{"formula": "Bi5SbTe9", "sg": "No. 156", "case": "Sn substituting for Bi (Sn_Bi) (site 4 of 5), substituted fraction x = 1/15", "xc": "LDA", "remark": "doubtful: it includes the strain energy of another functional's geometry", "ΔE_sub [eV]": 0.14}
{"formula": "ZrSnPt2S8", "sg": "No. 164", "case": "neutral S monovacancy (V_S) (site 4 of 4), 36-atom supercell, referenced to the pure elements", "xc": "rev-vdW-DF2", "formation energy [eV]": 2.16}